DFT results

aqueous [Cr(H3SiO4)(H2O)5]²⁺, octahedral, quartet, ligand bound by 1 O, protonated at O ×3; ligand, in any protonation state: silicate | ωB97M-V/SMD//B3LYP-D4 with no outer waters | partial charge on Cr from IAO population analysis 1.58 e | q_IAO(H₃SiO₄ ligand) -0.48 e | IAO group charge averaged over the water ligands 0.18 e | IAO partial charge of the most positively charged hydrogen atom 0.449 e | spin population at the Cr center 2.90
clean Ru(0001), reaction HfCp(NMe2)3 → C11H22HfN3* + H* (by C-H scission; HfCp(NMe2)3 = (cyclopentadienyl)tris(dimethylamido)hafnium) at a full inhibitor layer of butanal (bound by butanal → C4H7O* + ½ H2; 3.8 per nm²), 1.57 nm² surface unit cell, gas-phase pressure of 10 Pa | transition-state theory on r²SCAN+rVV10 (remark: not checked against measurements; a product has no bond to the surface, and might desorb; an unconfirmed saddle; assumes that the H is carried off; with estimated vibrations) | log10 of the net rate per site in s⁻¹ at 150 °C, ignoring competing reactions -10.1 | log10 of the net rate per site in s⁻¹ at 250 °C, ignoring competing reactions -9.5 | log10 of the net rate per site in s⁻¹ at 350 °C, ignoring competing reactions -9.1
InGaZnO₄ (amorphous, low density, 5.24 g/cm³), Zn atom (neighbours O at 1.85, 1.90 and 2.06 Å; nearest metal Ga at 2.97 Å; 6.06 Å from the defect) at an O vacancy (charge +1; the missing O was bonded to 2 In and 1 Ga; nearest metals In at 2.4 Å, In at 2.5 Å, Ga at 3.1 Å, Ga at 3.1 Å and In at 3.5 Å) | HSE06 on r²SCAN geometries (remark: a learned potential made the glass; this form is never the stable one in HSE06) | s-orbital spin population in the atom's PAW sphere 0.020 electrons | p-orbital spin population in the atom's PAW sphere 0.029 electrons | on-site d spin population (PAW sphere) 0.014 electrons
amorphous indium gallium zinc oxide with an atomic ratio of In:Ga:Zn = 5:1:3, H atom (of a hydroxyl; nearest O at 1.026 and 1.54 Å; its O has Ga at 1.84 Å (which has 4 O), Zn at 2.14 Å (5 O), In at 2.28 Å (4 O)) at interstitial H (charge -1; as a hydroxyl; nearest metals Ga at 2.4 Å, Ga at 2.6 Å, Zn at 2.6 Å, In at 2.7 Å and In at 2.8 Å) | HSE06 on r²SCAN geometries (remark: such values missed their lab check, which had only other elements; a learned potential made the glass; it may ionize in a larger cell; metals trap two of the electrons, and in HSE06 such forms are almost never as stable as charge +1; includes a lasting rearrangement of the glass) | ²H NMR quadrupolar coupling parameter C_Q 0.142 MHz | EFG tensor asymmetry 0.08
polar orthorhombic (Pca21) ZrO2 with Ce on 6.25% of the cation sites, (111) film at +3% biaxial strain, one quasi-random Zr30Ce2O64 cell, single domain, axis 1 the long one and 3 along the polarization as counted from fluorite | r²SCAN (remark: not checked against measurements; the polar phase is strongly distorted) | piezoelectric coefficient e33 -2.81 C m⁻² | piezoelectric coefficient e31 -4.94 C m⁻² | piezoelectric coefficient e32 -3.88 C m⁻² | piezoelectric coefficient e15 -0.36 C m⁻² | piezoelectric coefficient e24 1.05 C m⁻²
amorphous Si₃N₄ with NH₂ and NH surface densities of 4.3 and 4.3 nm⁻², respectively, N atom (bonded to 2 C, and to Si of the surface) of intact adsorbed pyridine, adsorbed at an areal density of 0.86/nm² | r²SCAN on r²SCAN+rVV10 geometries (remark: one small patch, and a learned potential made the glass; the surface is metastable, as it has a lower form; less sure, as electrons probably drifted into a level that the hole pulls down) | QTAIM charge of N in the presence of the core hole, including the hole's charge -1.23 e | change in adsorbate Bader electron population from the ground state to the core-hole state (overestimates electron transfer) 0.18
reaction CH2C* → CH2* + C* on Si-terminated hexagonal MoSi2(10-11) | optB88-vdW//rev-vdW-DF2 (remark: the same calculation in rev-vdW-DF2 missed its lab check; no saddle was found on the path) | proposed-path barrier height above the adsorbed initial state 1.53 eV
bare W(110), reaction [C4H7O]* + MoOCl4 → Cl* + [C4H7O]MoOCl3* at a full inhibitor layer of butanal (bound by butanal → C4H7O* + ½ H2; 4.0 per nm²), 1.48 nm² cell | r²SCAN+rVV10 (remark: not checked against measurements) | reaction energy with the products still adsorbed, referenced to the separated reactants -1.98 eV
cubic ScAl in Pm-3m, H trapped at a vacancy of Sc, H coordinated by 2 Al and 3 Sc | r²SCAN (remark: not checked against measurements) | interstitial H–vacancy binding energy without zero-point correction (positive = attractive) 0.11 eV | vacancy trapping energy of interstitial hydrogen with zero-point correction (positive when trapping is favorable) 0.09 eV
gas-phase formation of Si(CH₃)₃(OCH₃) and H₂ from SiH(CH₃)₃ and CH₃OH by protonolysis | ωB97M-V//ωB97X-D3(BJ) (remark: this method missed its lab check on activation energies) | enthalpy of activation at 298 K (singlet pathway, from separated reactants) 137.1 kJ/mol
Al on Ga's site near the interface of amorphous HfO2 on amorphous InGa3Zn2O8, 3.0 Å into the amorphous InGa3Zn2O8 from interface 1 | r²SCAN (remark: one site in one model; shallow levels aren't counted) | charge state stable throughout the band gap of amorphous InGa₃Zn₂O₈ 0.00 e
amorphous In-Ga-Zn oxide (In:Ga:Zn = 3:1:2), O atom (neighbours Zn at 1.89 Å (which has 4 O), Zn at 1.92 Å (4 O), In at 2.04 Å (5 O)), defect-free, quenched sample 1, 1 eV broadening, energy scale calibrated to ZnO's measured peak | r²SCAN with a full core hole (remark: not checked against measurements; a learned potential made the glass) | absolute height of the 1st of 4 peaks in the oxygen K-edge absorption spectrum 0.75 Mb | O K-edge absorption cross section at the 2nd of 4 peaks 0.70 Mb | O K-edge XAS peak height (absolute cross section, 3rd of 4 peaks) 0.48 Mb | O K-edge XAS intensity at the top of peak 4 of 4 (as a cross section) 0.48 Mb
isolated Br⁰–Sb⁰ atom pair, lowest unrestricted SCF solution located | scalar-relativistic PBE0 (remark: unlike r2SCAN's) | 2M_S at R = 0.6 Å 2
gaseous Mo(SiH2Cl)Cp2Cl | ωB97X-D3(BJ) | molecular dipole moment 5.59 D
gas-phase reaction GaH2Br → GaH + HBr | ωB97M-V//PBE0-D3(BJ) (remark: not checked against measurements) | heat of reaction at 298 K (ΔH, negative if exothermic) 186.4 kJ/mol | Gibbs free energy of reaction at 298 K and 1 bar 150 kJ/mol | Gibbs free energy of reaction at 500 K and 1 bar 125 kJ/mol | Gibbs free energy of reaction at 700 K and 1 bar 101 kJ/mol
otherwise H-covered 4H-SiC(000-1), reaction H(g) + F* → HF(g) (abstraction by a radical) at a surface C atom, a neighbouring C bears H, 0.98 nm² cell | r²SCAN+rVV10 (remark: its k-points omit Γ, so the gap may be too wide) | slab LUMO energy relative to vacuum after the reaction step (any gaseous product removed) -2.99 eV